DFT results

4H-SiC, Ir at the Si position (Ir_Si), 4H polytype, charge -1, spin 1, on the hexagonal site of Si, about Cs symmetry, nucleus: Si with 4 C at 1.85 to 1.90 Å, 3.11 Å from the atom with the most spin, mean of 2 alike; PBEsol on HSE06 geometries (remark: the ground state is unsure; the isotropic part lacks core polarization); isotropic part of the ²⁹Si hyperfine tensor: -15.3 MHz; axial spin-dipolar term b of the ²⁹Si A-tensor (A∥ = a_iso + 2b): -0.58 MHz